| compound | symmetry | case | functional | remark | result |
|---|---|---|---|---|---|
| rhombohedral PtSi₆₄ | R3̄m | Nᵢ | DFT-r2SCAN | - | relaxation volume of one N interstitial 8.5 Å3; change in total magnetization of the cell upon insertion of one N atom 0.00 μ_B |
| orthorhombic GdMg₂Rh (041) | Cmcm | - | DFT-r2SCAN | - | specific surface energy 1.03 J m-2 |
| tetragonal Fe₅AlSi₄ | P4/mmm | - | DFT-r2SCAN | - | elongation of the crystal's equilibrium form 1; ECS flatness 1; average surface energy of the equilibrium crystal shape 2.327 J m-2; nanoparticle formation energy (size 5 nm) -0.085 eV/atom; ECS sphericity 0.91 |
| tetragonal Sc₅GeTe₄ (001) | I4/m | - | DFT-r2SCAN | - | molecular H₂ adsorption energy (DFT, r2SCAN) -0.21 eV |
| orthorhombic LaVSb₃ | Pbcm | - | r2SCAN+rVV10 | - | density 7.13 g/cm3; energy above the convex hull of competing phases -1 meV per atom; crystal binding energy relative to isolated atoms 4.25 eV/atom; N(E_F) 0.40 per eV per atom |
| orthorhombic RbPrCdTe₃ (010) | Cmcm | atoms: as cut | r2SCAN+rVV10 | 4f levels left out | ionization potential (semilocal DFT) 2.94 eV; electron affinity χ from a semilocal functional 1.21 eV |
| Sc5Se7 | C2/m | - | DFT-r2SCAN | - | E_surf for the lowest-energy termination of the most easily formed face 0.31 J m-2; work function ϕ of the energetically favoured termination of the easiest-to-form crystal face 4.19 eV |
| N3S3F3 | R-3 | O on F's site | the study of a defect (r2SCAN+rVV10, along one configuration coordinate) | - | full width at half-maximum (FWHM) of the defect-related PL band at 300 K 0.69 eV; defect electron-phonon coupling strength (Huang-Rhys S) 10.8 |
| triclinic Y₃₆WMo₅O₇₂ | P1̄ | - | DFT-HSE06 | - | theoretical bandgap energy 3.66 eV |
| TaV5C4 | C2/m | - | DFT-r2SCAN | - | bulk modulus 244 GPa |
| orthorhombic ZnGeN₂ | - | - | DFT-PBEsol | - | density 6.09 g/cm3; energy above the convex hull of competing phases -210 meV per atom |
| zincblende MgTe (110) | - | atoms: as cut, against: water | HSE06, as a correction to r2SCAN+rVV10 | - | IP (HSE06) 5.48 eV; depth of the HSE06 conduction band minimum below the vacuum level 1.99 eV |
| orthorhombic PdBi (001) | Cmc2₁ | - | DFT-r2SCAN | - | specific surface energy 0.48 J m-2 |
| monoclinic HgAu₄Ge₂S₇ (110) | Cc | - | DFT-r2SCAN | perhaps lowered by a distortion | specific surface energy 0.17 J m-2 |
| monoclinic CuInOS | C2/m | - | DFT-r2SCAN | - | E_f -0.96 eV/atom |
| orthorhombic PrCuGe₂ (131) | Cmcm | - | DFT-r2SCAN | - | adsorption energy of H₂O calculated with the r²SCAN functional -0.80 eV; adsorption energy of NH₃ calculated with the r²SCAN functional -0.93 eV; E_ads(H₂O) − E_ads(NH₃) (r2SCAN) 0.124 eV |